Calculations on C1 Li6 Se1 (R-3m) with PBEsol yield a hole conductivity effective mass (directional harmonic mean) of 0.428 mₑ. With PBE, we obtain for Mg1 O6 Zn5 (P3m1) (same cell size and shape as CdZn5O6) a hole conductivity effective mass (directional harmonic mean) of 0.537 mₑ. With r2SCAN+rVV10, we obtain for Ga3 In1 Se4 (P3m1) (+2% equibiaxial strain in (0001), other strain components zero) a hole conductivity effective mass (directional harmonic mean) of 0.256 mₑ, a strain energy of 7.372 meV/atom and a mean in-plane normal stress in the tension-positive convention of 2.195 GPa. Calculations on Ag1 I5 Li4 (I4/mmm) with vdW-DF-cx yield a hole conductivity effective mass (directional harmonic mean) of 0.426 mₑ. With PBEsol, we obtain for an isolated sheet of Ga1 S1 (remark: doubtful) a hole conductivity effective mass (directional harmonic mean) of 0.985 mₑ. Calculations on P1 Pb1 S3 (P2_1/c) (same cell size and shape as PbPSe3) with mBJ yield a hole conductivity effective mass (directional harmonic mean) of 3.266 mₑ. Calculations on monoclinic WO3 (P2_1/c) (ε = +1.6% along [001], all other strain components zero) with revTPSS (remark: doubtful: a control may not isolate what it is meant to, or may not be quite as described) yield a hole conductivity effective mass (directional harmonic mean) of 1.566 mₑ. Calculations on Ag1 F2 Li1 (Cm) with PBEsol (remark: doubtful: the differences between the cells may be largely numerical noise or rounding) yield a hole conductivity effective mass (directional harmonic mean) of 3.342 mₑ. Calculations on SrAl2TiO6 (R32) (at 5 GPa) with PBEsol yield a hole conductivity effective mass (directional harmonic mean) of 1.458 mₑ. With PBEsol, we obtain for zircon-type ZrSiO4 (+0.5% isotropic strain within the (100) plane) a hole conductivity effective mass (directional harmonic mean) of 2.351 mₑ, a strain energy of 0.750 meV/atom and a mean in-plane normal stress in the tension-positive convention of 2.568 GPa. Calculations on Mo1 O6 W1 (Pmc2_1) (+1.5% equibiaxial strain in (001), other strain components zero) with vdW-DF-C09 yield a hole conductivity effective mass (directional harmonic mean) of 1.754 mₑ. With r2SCAN+D3(BJ), we obtain for O4 Ru1 (C2/c) (remark: doubtful) a hole conductivity effective mass (directional harmonic mean) of 4.445 mₑ. With PBE, we obtain for Al1 In3 O6 (R3) (remark: doubtful) a hole conductivity effective mass (directional harmonic mean) of 2.834 mₑ. Calculations on Ca2SnTiO6 (Pmm2) with r2SCAN yield a hole conductivity effective mass (directional harmonic mean) of 1.544 mₑ, a Hill shear modulus of 54.76 GPa, a Hill-averaged Young's modulus of 144.4 GPa, a Poisson's ratio (Hill) of 0.319 and a polycrystalline longitudinal sound velocity of 6.725 km/s. With PBEsol, we obtain for B1 Ga2 P3 (Imm2) (-3% isotropic strain within the (001) plane) a hole conductivity effective mass (directional harmonic mean) of 0.243 mₑ, a strain energy of 19.08 meV/atom and a mean in-plane normal stress in the tension-positive convention of -6.286 GPa. Calculations on Ca1 H2 O2 (P-3m1) with PBEsol+D3(BJ) yield a hole conductivity effective mass (directional harmonic mean) of 1.224 mₑ. Calculations on K2NiF4-type Ca2SiO4 (-1% isotropic strain within the (110) plane) with vdW-DF-cx (remark: doubtful) yield a hole conductivity effective mass (directional harmonic mean) of 1.143 mₑ. Calculations on Al3 B3 N8 Sc2 (Pm) with r2SCAN yield a hole conductivity effective mass (directional harmonic mean) of 1.364 mₑ. Calculations on LaYSc2O6 (P-3m1) (+3% biaxial strain in the (10-10) plane, other dimensions held) with PBE yield a hole conductivity effective mass (directional harmonic mean) of 1.650 mₑ, a strain energy of 23.28 meV/atom and a mean in-plane normal stress in the tension-positive convention of 8.337 GPa. With LDA, we obtain for O2 Zr1 (P4_2/nmc) (under uniaxial strain of +3.6% in the [110] direction) (remark: doubtful) a hole conductivity effective mass (directional harmonic mean) of 1.315 mₑ. With r2SCAN, we obtain for Al2 Ga1 O6 Sc1 (Cm) (remark: doubtful) a hole conductivity effective mass (directional harmonic mean) of 2.486 mₑ. With PBEsol, we obtain for Cd1 Pb1 Te2 (Cm) a hole conductivity effective mass (directional harmonic mean) of 0.542 mₑ. With rev-vdW-DF2, we obtain for O2 Sn1 Zn1 (P4mm) (remark: doubtful) a hole conductivity effective mass (directional harmonic mean) of 0.978 mₑ. With PBEsol, we obtain for Al1 O4 Ta1 (Cmc2_1) (-0.75% isotropic strain within the (001) plane) (remark: doubtful) a hole conductivity effective mass (directional harmonic mean) of 1.283 mₑ. Calculations on Mo1 S2 Se2 W1 (Pm) (-1.5% isotropic strain within the (001) plane) with vdW-DF-cx yield a hole conductivity effective mass (directional harmonic mean) of 0.895 mₑ. Calculations on Ba1 Hf1 O6 Sr1 Ti1 (P4/nmm) with PBE (remark: doubtful) yield a hole conductivity effective mass (directional harmonic mean) of 1.336 mₑ. Calculations on As2O5 (Fdd2) (+1.2% biaxial strain in the (100) plane) with LDA (remark: doubtful) yield a hole conductivity effective mass (directional harmonic mean) of 2.288 mₑ. With GLLB-SC, we obtain for InAl2N3 (Cmc21) (-1% biaxial strain in the (001) plane) a hole conductivity effective mass (directional harmonic mean) of 0.749 mₑ. With PBE, we obtain for Ca1 O6 Sr1 Ti2 (P4/mmm) (remark: doubtful) a hole conductivity effective mass (directional harmonic mean) of 1.173 mₑ. Calculations on F3 La1 (Pnma) with r2SCAN+D3(BJ) yield a hole conductivity effective mass (directional harmonic mean) of 1.433 mₑ. Calculations on Ge1 O8 Si1 Zn4 (I-4) with PBE (remark: doubtful) yield a hole conductivity effective mass (directional harmonic mean) of 2.792 mₑ. Calculations on Hf1 O8 Ti2 V1 (Cm) with r2SCAN (remark: doubtful) yield a hole conductivity effective mass (directional harmonic mean) of 5.623 mₑ.